{"formula": "Ti4O5", "sg": "I4/m, #87", "xc": "GGA-PBEsol", "modulus of rigidity (G) [GPa]": 93, "E [GPa]": 244}
{"formula": "CoAlO3", "sg": "R-3, #148", "xc": "r2SCAN+U", "modulus of rigidity (G) [GPa]": 161, "E [GPa]": 401}
{"formula": "LuPa3N4", "sg": "P4/nmm, #129", "xc": "GGA-PBEsol", "modulus of rigidity (G) [GPa]": 102, "E [GPa]": 266}
{"formula": "Sc3Mg8Al", "sg": "P-3m1", "xc": "r²SCAN", "modulus of rigidity (G) [GPa]": 27, "E [GPa]": 68}
{"formula": "Lu2CrO6", "sg": "Pc, #7", "xc": "r²SCAN", "modulus of rigidity (G) [GPa]": 51, "E [GPa]": 132}
{"formula": "Ta7B2C6", "sg": "P63/mmc, #194", "xc": "r²SCAN", "modulus of rigidity (G) [GPa]": 220, "E [GPa]": 542}
{"formula": "Ti2Cu2P3", "sg": "R-3m", "xc": "r²SCAN", "modulus of rigidity (G) [GPa]": 74, "E [GPa]": 188}
{"formula": "ramsdellite TiO2", "xc": "r²SCAN", "modulus of rigidity (G) [GPa]": 60, "E [GPa]": 147, "measured": "TiO2 (rutile, P42/mnm): shear modulus = 115 GPa, Young's modulus = 293 GPa"}
{"formula": "CsCa3O", "sg": "P4/nmm, #129", "xc": "r²SCAN", "modulus of rigidity (G) [GPa]": 4, "E [GPa]": 11}
{"formula": "LaGa6", "sg": "Cmcm, #63", "xc": "r²SCAN", "modulus of rigidity (G) [GPa]": 36, "E [GPa]": 93}
{"formula": "Ba2Si3O8", "sg": "P21, #4", "xc": "r²SCAN", "modulus of rigidity (G) [GPa]": 35, "E [GPa]": 88}
{"formula": "Ba2IrTaO6", "sg": "Fm-3m", "xc": "r²SCAN", "modulus of rigidity (G) [GPa]": 96.5, "E [GPa]": 247}
{"formula": "Sr2Nb7O10", "sg": "I4/mmm, #139", "xc": "r²SCAN", "modulus of rigidity (G) [GPa]": 110, "E [GPa]": 278}
{"formula": "ScIrTe", "sg": "F-43m", "xc": "r²SCAN", "modulus of rigidity (G) [GPa]": 61, "E [GPa]": 160}
{"formula": "Ag2SiSe3", "sg": "Cmc21, #36", "xc": "r2SCAN+rVV10", "modulus of rigidity (G) [GPa]": 12, "E [GPa]": 34}
{"formula": "TlAlTiGeO6", "sg": "C2, #5", "xc": "r²SCAN", "modulus of rigidity (G) [GPa]": 15, "E [GPa]": 34}